Simulation summary

1. C<sub>10</sub>H<sub>18</sub>O<sub>3</sub> (P-1, No. 2): r²SCAN+rVV10 average Bader charge of C 0.22 e, average Bader charge of H 0.08 e, average Bader charge of O -1.23 e
2. elpasolite cesium sodium yttrium fluoride: r2SCAN meta-GGA average Bader charge of Cs 0.91 e, average Bader charge of Na 0.91 e, average Bader charge of Y 2.35 e, average Bader charge of F -0.85 e
3. InCu<sub>2</sub>KF<sub>8</sub> (I422, No. 97): r²SCAN+U average Bader charge of K 0.90 e, average Bader charge of Cu 1.42 e, average Bader charge of In 2.25 e, average Bader charge of F -0.75 e
4. Ni<sub>5</sub>As (Cmmm, No. 65): r2SCAN meta-GGA average Bader charge of Ni 0.04 e, average Bader charge of As -0.18 e
5. C<sub>21</sub>H<sub>21</sub>ClSn (R3, No. 146): r²SCAN+rVV10 average Bader charge of Sn 1.64 e, average Bader charge of C -0.10 e, average Bader charge of H 0.05 e, average Bader charge of Cl -0.68 e
6. K<sub>2</sub>RbGeSe<sub>3</sub> (C2/m, No. 12): r²SCAN+rVV10 average Bader charge of Rb 0.78 e, average Bader charge of K 0.81 e, average Bader charge of Ge 0.78 e, average Bader charge of Se -1.06 e
7. BiCa<sub>2</sub>Sb<sub>2</sub> (P4/mbm, No. 127): r²SCAN+rVV10 average Bader charge of Ca 1.40 e, average Bader charge of Bi -0.09 e, average Bader charge of Sb -1.35 e
8. PtSeS (C2/m): r²SCAN+rVV10 average Bader charge of Pt 0.36 e, average Bader charge of Se -0.06 e, average Bader charge of S -0.30 e